Calculated properties

r2SCAN predicts that AlCu8 (#139) has a G of 56 GPa and an E-modulus of 149 GPa.
r2SCAN gives Sc5Te6 (#12) a G of 35 GPa and an E-modulus of 87 GPa.
r2SCAN predicts that Pd6FeMn (#123) has a G of 67 GPa and an E-modulus of 177 GPa.
r2SCAN+rVV10 gives gadolinium triiodide (#12) a G of 6 GPa and an E-modulus of 16 GPa.